| crystal | space group | case | method | result |
|---|---|---|---|---|
| Mo7WN8 | C2/m | - | PET-OMat-S (machine-learned potential) | energy of formation -0.45 eV per atom |
| monocalcium aluminate (CaAl2O4) | P2_1/m | - | HLE17 | calculated widest gap near the Fermi level 6.301 eV; calculated gap between filled and empty levels 6.301 eV |
| AgBiSF2 | Cmcm | (100) surface, 7.6 Å film | HSE06 | ionization potential 6.92 eV |
| AgNiSO4F | P-1 | - | PBEsol | largest spin moment on one atom 1.590 μB |
| (101) BaCu2P2 surface | I4/mmm | 11.3 Å thin film | r²SCAN | surface energy 0.79 J/m² |
| LaScNi4 | F-43m | neutral Va_La center, simulation box of 24 atoms | PBEsol | density of states within about 0.4 eV of the Fermi level 0.821 states/eV per atom |
| Pd8InAl2 | P-1 | neutral Pd vacancy (next to 1 Al, 2 In and 9 Pd), 33-atom cell, from the pure elements | r²SCAN | defect formation energy 1.44 eV |
| chromium selenide bromide (CrSeBr) | P3m1 | - | rVV10 | elastic constant C33 35.16 GPa; elastic constant C44 8.10 GPa; largest spin moment on one atom 3.013 μB; magnetocrystalline anisotropy (positive for an easy axis) -0.012 meV/atom; magnetocrystalline anisotropy per volume (positive for an easy axis) -0.081 MJ/m³; orbital moment of the most magnetic element 0.003 μB |